First-principles data

Task: estimate the HSE06 result for RbBaBiF6 (P3).
Answer: calculated least direct gap 6.90 eV and density 5.72 g/cm³

Task: estimate the HSE06 result for HgHfN2 (R-3m).
Answer: calculated least direct gap 2.42 eV

Task: estimate the HSE06 result for Hg3O2Cl2 (P21/c).
Answer: calculated least direct gap 1.33 eV

Task: estimate the PBE result for LiYTe2 (P3m1).
Answer: calculated least direct gap 2.13 eV